DFT results

At the r2SCAN meta-GGA level, an In atom (bonded to 5 O; to 6 O without the defect; 2.79 Å from the defect) at an O vacancy holding one H (charge -1; as H on metal; the missing O was bonded to 3 In and 2 Zn; nearest metals In at 1.8 Å, Zn at 2.1 Å, In at 2.3 Å, In at 2.8 Å and Zn at 2.9 Å) in In-Zn-O in the amorphous phase (In:Zn at. ratio 1:2) (remark: such values missed their lab check, which had only other elements; a learned potential made the glass; it may ionize in a larger cell; metals trap two of the electrons, and in HSE06 such forms are almost never as stable as charge +1; the sign means little, as η is near 1) shows a ¹¹⁵In NMR quadrupolar coupling parameter C_Q of -191 MHz and an EFG tensor asymmetry of 0.94. At the HSE06 hybrid DFT level, a vacancy of Ga in beta-Ga2O3 (space group C2/m) (charge +1, spin 1, on the Ga site with 4 O at a mean 1.84 Å, about C1 symmetry, nucleus: Ga with 6 O at 1.91 to 2.17 Å, 8.55 Å from the atom with the most spin) (remark: a lower, rearranged state exists; the state is in doubt; the isotropic part lacks core polarization) shows a ⁶⁹Ga principal hyperfine coupling constant (smallest in magnitude) of -9.38 MHz, an intermediate-magnitude principal value of the ⁶⁹Ga hyperfine tensor of -11.3 MHz and a gallium-69 hyperfine parameter along the principal axis of strongest coupling of -11.4 MHz. According to LAK ΔSCF on r²SCAN geometries, an O atom (neighbours Ga at 1.84 Å (which has 4 O), Ga at 1.86 Å (4 O), Ga at 2.05 Å (5 O), In at 2.50 Å (7 O)) in amorphous InGaZnO_x (In/Ga/Zn molar ratio 1/4/1) (non-defective cell, melt-quench realization 5) (remark: not checked against measurements; a learned potential made the glass) has a ΔBE(O 1s) relative to the O mean in the defect-free film of 0.56 eV. According to RPBE, Cl diffusion along the coincidence interface of Cu(001) with TiN(001) (13:9 surface unit cells, twist angle 33.7°, in-plane strain in TiN of 1.5% and 1.5%) (remark: the same calculation in r2SCAN missed its lab check; an idealized interface) has an energy of substitutional Cl relative to the lowest-energy Cl configuration there of 0.02 eV, a relative energy of the substitutional Cl–vacancy pair on Cu sites, referenced to the most stable Cl state there of 0.00 eV and an energy of the Cl interstitial/interstitialcy relative to the lowest-energy Cl configuration there of 0.37 eV. At the ωB97M-V//r²SCAN+rVV10 level, the ligand transfer F* + B(CH3)3 → CH3* + BF(CH3)2, which hands CH3 to a top Zr atom (originally bonded to 6 F) on ZrF$_4$ (β polymorph), ($\bar{1}$11) surface (periodic surface cell, 1.80 nm² in area) (remark: not checked against measurements) shows an initial-state adsorption energy E$_{ads}$ (negative values indicate binding) of -0.36 eV, a reaction energy from the separated reactants to the separated products of 0.84 eV, a reaction energy from the separated reactants to the adsorbed products, before desorption of 0.35 eV and a desorption energy of the gaseous reaction product of 0.49 eV. At the PBEsol ΔSCF on r²SCAN+rVV10 geometries level, a C atom (in C6H18N3Ti; bonded to 3 H and N; one of 6 alike) of the adsorbed product of the step Ti(NMe2)4 → Ti(NMe2)3* + NMe2* on clean Co(0001) (adsorbate coverage of 1.19 per nm²) (remark: its lab check passed, but had no case like this; the product may have lower forms; the hole is probably overscreened in this small cell; a charge-transfer final state, so the main line may lie higher) shows a C 1s core-level binding energy relative to E$_F$ (calibrated against one experimental peak) of 285.97 eV. According to DFT (PBEsol), a single Zn adatom on β-Si3N4(10-10) with 4.5 NH2 and 4.5 NH per nm² (unreacted with the surface) (remark: the same calculation in r2SCAN+rVV10 missed its lab check) has a binding energy relative to the free atom (positive = bound) of 0.11 eV. According to r²SCAN on HSE06 geometries, the point defect Ga$_\text{Si}$ in 4H-SiC (4H polytype, charge 0, spin 1/2, on the hexagonal site of Si, about C1 symmetry, nucleus: C with 4 Si at 1.89 to 1.90 Å, 6.27 Å from the atom with the most spin) (remark: in a test radical the isotropic part was over 25% off the all-electron value) has a ¹³C isotropic hyperfine parameter a$_{iso}$ of 8.97 MHz and a ¹³C anisotropic hyperfine parameter b (A∥ = a + 2b) of 6.13 MHz. According to PBEsol on HSE06 geometries, Y on Al's site next to Zn on Al's site in α-Al2O3 (space group R-3c) (charge 0, spin 1/2, about C1 symmetry, nucleus: O with 2 Al at 1.83 to 1.90 Å, 1 Zn at 2.05 Å and 1 Y at 2.10 Å, 2.3 Å from the atom with the most spin) has an a$_{iso}$(¹⁷O) of -34.7 MHz, an anisotropic part b of the ¹⁷O hyperfine interaction (A∥ = a$_{iso}$ + 2b) of -30.3 MHz, an eQV_zz/h at the ¹⁷O nucleus of 3.60 MHz and a net unpaired spin inside the atomic Voronoi polyhedron of 0.189 electrons. According to r2SCAN meta-GGA, an O atom (bonded to 1 In and 2 Ga; 3.15 Å from the defect) at an O vacancy holding one H (charge +1; as H on metal; the missing O was bonded to 3 Ga; nearest metals Ga at 1.8 Å, Ga at 1.9 Å, Ga at 2.2 Å, Ga at 3.6 Å and Ga at 3.8 Å) in In-Ga-O in the amorphous phase (In:Ga at. ratio 1:5) (remark: not checked against measurements; a learned potential made the glass; without the cell's charged background, about 0.2 eV higher per unit of positive charge; with the core hole its sign may differ) has an O 1s XPS binding energy shift (initial-state approximation) referenced to the mean of all O sites in the defect-free film of -0.01 eV and an O 1s binding energy shift in the initial-state approximation, relative to the same atom without the defect of -0.03 eV. At the harmonic transition-state theory on optB88-vdW//rev-vdW-DF2 level, the reaction Mo(NH)F* + H* → Mo(NH)* + HF* on Mo/N-terminated β-Mo2N(001) (remark: the same calculation in rev-vdW-DF2 missed its lab check on barriers; the program warned about an electronic state) shows a log10 of the reverse rate coefficient in s⁻¹ per surface site at 300 °C, for unit coverages of the reacting species of 11.2. At the LAK on r²SCAN geometries level, an O atom (bonded to 3 Ga at 1.86 to 2.04 Å) in Ga-Zn-O in the amorphous phase (Ga:Zn at. ratio 2:1) (non-defective cell, melt-quench realization 7) (remark: such values missed their lab check; a learned potential made the glass) shows a ¹⁷O QCC (C_Q) of 5.47 MHz.